Computed values

low-density non-crystalline InGaZnO4 (mass density 5.24 g/cm³), O atom (bonded to 2 In and 2 Zn; 2.71 Å from the defect) at an O vacancy (charge 0; the missing O was bonded to 1 In, 1 Ga and 1 Zn; nearest metals Ga at 1.5 Å, Zn at 1.7 Å, In at 2.3 Å, Zn at 3.0 Å and Zn at 3.2 Å)
functional: LAK on r²SCAN geometries
remark: such values missed their lab check; a learned potential made the glass; the structure isn't a minimum in HSE06
electric quadrupole coupling constant C_Q of the O-17 nucleus: -1.95 MHz